α-PbO (space group P4/nmm), sheet, 1 layer
functional: DFT (LDA)
ionization energy: 5.09 eV

Ti₂NbN₃ (001) surface (space group I4/mmm), 19.2 Å thick
functional: DFT-PBE
remark: doubtful: it includes the strain energy of another functional's geometry
surface energy: 1.21 J/m2